Simulation summary

clean TiC(100) surface, ordered monolayer of the thiol C18H38S (R-SH → RS* + ½ H2, R = octadecyl), 1-molecule cell, 3.57 molecules/nm² | rev-vdW-DF2 (remark: not checked against measurements) | monolayer formation energy per molecule from the uncoated substrate and the vapor (negative values favorable) -2.41 eV | areal reaction energy ΔE/A (uncoated surface and gas as reference, ΔE < 0 favorable) -8.6 eV/nm² | substrate work function before coating 4.75 eV
bare Rh(111), ordered monolayer of the amine C12H27N (R-NH2 → RNH2*, R = dodecyl), 5.36 molecules per nm², 1 per cell | rev-vdW-DF2 (remark: not checked against measurements) | monolayer formation energy per molecule from the uncoated substrate and the vapor (negative values favorable) -1.85 eV | areal reaction energy ΔE/A (uncoated surface and gas as reference, ΔE < 0 favorable) -9.9 eV/nm² | substrate work function before coating 5.46 eV
adsorbate-free Cu(110) surface, ordered monolayer of the phosphonic acid C8H19O3P (R-PO(OH)2 → RPO3H* + ½ H2, R = octyl), 1-molecule cell, 3.72 molecules/nm² | BEEF-vdW on rev-vdW-DF2 geometries (remark: not checked against measurements; a thicker slab binds a little more weakly) | monolayer formation energy per molecule from the uncoated substrate and the vapor (negative values favorable) -1.90 eV
adsorbate-free Au(111) surface, ordered monolayer of the alcohol C12H26O (R-OH → RO* + ½ H2, R = dodecyl), 2-molecule cell, 3.92 molecules/nm² | rev-vdW-DF2 (remark: not checked against measurements; without the herringbone reconstruction) | monolayer formation energy per molecule from the uncoated substrate and the vapor (negative values favorable) -0.09 eV | areal reaction energy ΔE/A (uncoated surface and gas as reference, ΔE < 0 favorable) -0.3 eV/nm² | substrate work function before coating 5.49 eV
clean TiN(100) surface, ordered monolayer of the sulfonic acid C18H38O3S (R-SO3H → RSO3* + ½ H2, R = octadecyl), 2-molecule cell, 3.2 molecules/nm² | BEEF-vdW on rev-vdW-DF2 geometries (remark: not checked against measurements) | monolayer formation energy per molecule from the uncoated substrate and the vapor (negative values favorable) -3.53 eV | substrate work function before coating 3.15 eV
bare tetragonal SrTiO3(001), SrO-ended, ordered monolayer of C6H6O (R-OH → RO* + H*, R = phenyl, H* on a surface anion), 3-molecule cell, 4.95 molecules/nm² | optB88-vdW on rev-vdW-DF2 geometries (remark: not checked against measurements) | monolayer formation energy per molecule from the uncoated substrate and the vapor (negative values favorable) -1.86 eV
bare tetragonal W2N(001), of the β-Mo2N type, ordered monolayer of the carboxylic acid C5H10O2 (R-COOH → RCOO* + ½ H2, R = butyl), 5.46 molecules per nm², 1 per cell | optB88-vdW on rev-vdW-DF2 geometries (remark: not checked against measurements; the uncoated surface has a lower, rebuilt form) | monolayer formation energy per molecule from the uncoated substrate and the vapor (negative values favorable) -3.34 eV
hydroxyl-terminated monoclinic HfO2(-111) (2.3 terminal + 2.3 bridging OH per nm²), ordered monolayer of the silanetriol C8H20O3Si (O-H* + R-Si(OH)3 → O-Si(OH)2R* + H2O, R = octyl), 2-molecule cell, 4.58 molecules/nm² | rev-vdW-DF2 (remark: not checked against measurements; the silanes aren't cross-linked) | monolayer formation energy per molecule from the uncoated substrate and the vapor (negative values favorable) -1.62 eV | areal reaction energy ΔE/A (uncoated surface and gas as reference, ΔE < 0 favorable) -7.4 eV/nm²
bare RuO2(110), ordered monolayer of the sulfonic acid C6H6O3S (R-SO3H → RSO3* + H*, R = phenyl, H* on a surface anion), 5.1 molecules per nm², 2 per cell | r2SCAN+rVV10 on rev-vdW-DF2 geometries (remark: not checked against measurements; r2SCAN+rVV10's magnetism here may be an artefact; not every molecule is bonded to the surface; without spin, though the layer may be magnetic) | monolayer formation energy per molecule from the uncoated substrate and the vapor (negative values favorable) -1.97 eV
adsorbate-free rutile-type TiO2(110), ordered monolayer of the phosphonic acid C11H23O3P (R-PO(OH)2 → RPO3H* + H*, R = undec-10-enyl, H* on a surface anion), 2-molecule cell, 3.49 molecules/nm² | optB88-vdW on rev-vdW-DF2 geometries (remark: not checked against measurements; sensitive to the slab's thickness; protons moved, so the layer isn't quite the equation's product) | monolayer formation energy per molecule from the uncoated substrate and the vapor (negative values favorable) -3.64 eV
bare Ni(111), ordered monolayer of C6H6O (R-OH → RO* + ½ H2, R = phenyl), 4.81 molecules per nm², 2 per cell | r2SCAN+rVV10 on rev-vdW-DF2 geometries (remark: not checked against measurements) | monolayer formation energy per molecule from the uncoated substrate and the vapor (negative values favorable) -1.16 eV | substrate work function before coating 5.02 eV
pristine (010) surface of β-Ga2O3, ordered monolayer of the amine C10H6F17N (R-NH2 → RNH2*, R = 1H,1H,2H,2H-perfluorodecyl), 1-molecule cell, 1.46 molecules/nm² | rev-vdW-DF2 (remark: not checked against measurements; the uncoated surface has a lower, rebuilt form) | monolayer formation energy per molecule from the uncoated substrate and the vapor (negative values favorable) -2.65 eV | areal reaction energy ΔE/A (uncoated surface and gas as reference, ΔE < 0 favorable) -3.9 eV/nm²
adsorbate-free rutile-type SnO2(110), ordered monolayer of the carboxylic acid C5H10O2 (R-COOH → RCOO* + H*, R = butyl, H* on a surface anion), 2-molecule cell, 4.66 molecules/nm² | optB88-vdW on rev-vdW-DF2 geometries (remark: not checked against measurements; sensitive to the slab's thickness; not every molecule is bonded to the surface; protons moved, so the layer isn't quite the equation's product) | monolayer formation energy per molecule from the uncoated substrate and the vapor (negative values favorable) -2.30 eV
bare Ir(111), ordered monolayer of the carboxylic acid C12H22O2 (R-COOH → RCOO* + ½ H2, R = undec-10-enyl), 4.49 molecules per nm², 2 per cell | optB88-vdW on rev-vdW-DF2 geometries (remark: not checked against measurements; a thicker slab probably binds a little more strongly) | monolayer formation energy per molecule from the uncoated substrate and the vapor (negative values favorable) -2.02 eV
uncoated hexagonal La2O3 (0001), ordered monolayer of the phosphonic acid C10H6F17O3P (R-PO(OH)2 → RPO3H* + H*, R = 1H,1H,2H,2H-perfluorodecyl, H* on a surface anion), 1-molecule cell, 2.49 molecules/nm² | optB88-vdW on rev-vdW-DF2 geometries (remark: not checked against measurements; protons moved, so the layer isn't quite the equation's product; includes a rearrangement of the surface) | monolayer formation energy per molecule from the uncoated substrate and the vapor (negative values favorable) -4.79 eV
bare Pt(111), ordered monolayer of the thiol C2H6S (R-SH → RS* + ½ H2, R = ethyl), 4.28 molecules per nm², 2 per cell | optB88-vdW on rev-vdW-DF2 geometries (remark: not checked against measurements) | monolayer formation energy per molecule from the uncoated substrate and the vapor (negative values favorable) -1.59 eV